First-principles data

Task: estimate the HSE06 result for ThSiSe in I4/mmm.
Answer: mean density of states in a window of roughly ±0.4 eV centred on EF 0.126 states/eV per atom

Task: estimate the PBEsol+SOC result for Ir2Fe3Cr3N2 in Fmmm (remark: doubtful).
Answer: mean density of states in a window of roughly ±0.4 eV centred on EF 1.060 states/eV per atom, largest on-site spin moment 2.280 μ_B and maximum on-site orbital magnetic moment (absolute value) 0.083 μ_B

Q: What does HSE06 give for MoSi2C3 in P63mc?
A: The mean density of states in a window of roughly ±0.4 eV centred on EF is 0.196 states/eV per atom, the modulus of rigidity (Hill average) is 143.1 GPa, the Hill-averaged Young's modulus is 356.9 GPa, the C11 is 451.9 GPa, the C12 is 151.6 GPa and the C13 is 96.46 GPa.

Task: estimate the HISS result for Al2Ge2Se3S in Fmm2.
Answer: mean density of states in a window of roughly ±0.4 eV centred on EF 0.191 states/eV per atom